Nb2Mo4IrAl (Pm), neutral C interstitial, 32-atom cell by PBEsol → density of states within about 0.4 eV of the Fermi energy 0.846 states/eV per atom
Cs₂KInBr₄ (I4/mmm, #139) by PET-OMAD-S (machine-learned potential) (remark: doubtful: the cell and its end members may not have kept one structure) → energy of mixing ΔE_mix (reference states: K₃InBr₄ and Cs₃InBr₄, both in space group I4/mmm) 23.21 meV atom⁻¹
Ba₃AsPO₂Se₆ (P3m1, #156) by HSE06 (remark: doubtful: the cell and its end members may not have kept one structure) → energy of mixing ΔE_mix (reference states: Ba₃P₂O₂Se₆ and Ba₃As₂O₂Se₆, both in space group P3̄m1) 1.534 meV atom⁻¹
Na2H4AlO4Cl (P4/nmm), neutral Cl interstitial, 48-atom cell by DD-RSH-CAM (remark: doubtful) → calculated max. energy gap near EF 5.321 eV
(112̄0) MgCdSSe surface (P3m1, #156), 10.4 Å film by r2SCAN+rVV10 → calculated direct band gap 2.669 eV
HfZrVSe₆ (R3, #146) by MS-B86bl (remark: doubtful) → density of states within about 0.4 eV of the Fermi energy 0.454 states/eV per atom
(001) ZrTiGe surface (I4/mmm, #139), 22.3 Å film by r2SCAN → average nearest-neighbor distance ⟨dNN⟩ 2.733 Å, slab thickness d between the centres of the outermost atoms 19.83 Å, shortest interatomic distance d_min 2.695 Å
Sm2O3 (P-3m1), (0001) surface, 5.8 Å film by r2SCAN → net magnetization 2.00 Bohr magnetons per atom